Within r2SCAN meta-GGA, CaLaRh2Al4 in #38 is found to have an E_f of -0.79 eV atom⁻¹.
Within r2SCAN meta-GGA, ZrFeNi in #74 is found to have an E_f of -0.24 eV atom⁻¹.
Within r2SCAN meta-GGA, V4Si2C in #55 is found to have an E_f of -0.58 eV atom⁻¹.
Within r2SCAN meta-GGA, ScPd5Se in P4/mmm is found to have an E_f of -0.62 eV atom⁻¹.
Ti8Co2Bi in #12 was studied in r2SCAN meta-GGA, where its E_f equals -0.16 eV atom⁻¹.
Sr2Pd8P in #38 was studied in r2SCAN meta-GGA, where its E_f equals -0.61 eV atom⁻¹.
Within r2SCAN meta-GGA, ZrIr2Zn in #123 is found to have an E_f of -0.70 eV atom⁻¹.
WMoRh in #107 was studied in r2SCAN meta-GGA, where its E_f equals -0.03 eV atom⁻¹.
Within r2SCAN meta-GGA, Sc2FeRuRh4B2 in #127 is found to have an E_f of -0.79 eV atom⁻¹.
Within r2SCAN meta-GGA, Co4Ni15Ir in P4/mmm is found to have an E_f of 0.02 eV atom⁻¹.
CaLa2Ag in #71 was studied in r2SCAN meta-GGA, where its E_f equals -0.09 eV atom⁻¹.
Within r2SCAN meta-GGA, Y2CuP in #38 is found to have an E_f of -0.97 eV atom⁻¹.
In experiments on CrI2 (Cmc21), the formation enthalpy is -159 kJ/mol (orthorhombic). Within r2SCAN+U+rVV10, CrI2 in Cmc21 is found to have an E_f of -0.57 eV atom⁻¹.
Within r2SCAN+rVV10, NaAg2Br3 in #139 is found to have an E_f of -0.88 eV atom⁻¹.
Within r2SCAN meta-GGA, Gd(SeO3)Br in #62 is found to have an E_f of -2.07 eV atom⁻¹.
Gd2(CO3)3 in #199 was studied in r2SCAN meta-GGA, where its E_f equals -2.40 eV atom⁻¹.
Ba2Cu3O6 in #69 was studied in r2SCAN meta-GGA, where its E_f equals -1.54 eV atom⁻¹.
Fe3Sn2S2 in #166 was studied in r2SCAN meta-GGA, where its E_f equals -0.20 eV atom⁻¹.
Within r2SCAN+rVV10, InPuCl4 in #15 is found to have an E_f of -1.96 eV atom⁻¹.
Within r2SCAN meta-GGA, Ba3Ag2Si4 in #12 is found to have an E_f of -0.43 eV atom⁻¹.
Within r2SCAN meta-GGA, Sc12Co6Si in Im-3 is found to have an E_f of -0.23 eV atom⁻¹.
Within r2SCAN meta-GGA, PrGeSi in Imma is found to have an E_f of -0.65 eV atom⁻¹.
Cu9Ag in #123 was studied in r2SCAN meta-GGA, where its E_f equals 0.04 eV atom⁻¹.
FeNiRh in #107 was studied in r2SCAN meta-GGA, where its E_f equals -0.07 eV atom⁻¹.
Mg5CrSe6 in #12 was studied in r2SCAN meta-GGA, where its E_f equals -1.30 eV atom⁻¹.
X1-thulium oxyorthosilicate was studied in r2SCAN meta-GGA, where its E_f equals -3.71 eV atom⁻¹.
Within r2SCAN+U, KVF4 in #33 is found to have an E_f of -3.22 eV atom⁻¹.
Within r2SCAN+rVV10, C15H12N2O in #4 is found to have an E_f of -0.05 eV atom⁻¹.
Au7Zn2Al2 in Imm2 was studied in r2SCAN meta-GGA, where its E_f equals -0.23 eV atom⁻¹.
Within r2SCAN meta-GGA, ZnSnP4O12 in #15 is found to have an E_f of -2.10 eV atom⁻¹.
Within r2SCAN+rVV10, Cs2VSeS2 in #12 is found to have an E_f of -1.39 eV atom⁻¹.
Within r2SCAN+rVV10, LaIrCl in #164 is found to have an E_f of -1.67 eV atom⁻¹.